First-principles data

According to r2SCAN+rVV10 + harmonic transition-state theory on rescaled r2SCAN geometries and vibrations, diffusion of interstitial I in W (space group Pm-3n) (under 1 bar each of HI and H2, as if the solution stayed dilute and no compound formed) (remark: not checked against measurements; the small cell strains the interstitial, raising its energy; the small cell strains the saddle, raising its energy) has a log10 of the permeability in atoms/(m s) (100 °C) of -156.8, a log10 of the permeability in atoms/(m s) (400 °C) of -79.6 and a log10 of the permeability in atoms/(m s) (800 °C) of -43.8.
According to r2SCAN + harmonic transition-state theory, diffusion of interstitial P in Ni<sub>2</sub>Al<sub>3</sub> (space group P-3m1) (at rest P takes a site of Al and pushes that atom out, in the fastest direction, within the (001) plane, under 1 bar each of PH3 and H2, as if the solution stayed dilute and no compound formed) (remark: not checked against measurements; one saddle of the network is mostly a move of host atoms, with an assumed prefactor) has a log10 of the permeability in atoms/(m s) (100 °C) of -1.3, a log10 of the permeability in atoms/(m s) (400 °C) of 9.7 and a log10 of the permeability in atoms/(m s) (800 °C) of 14.9.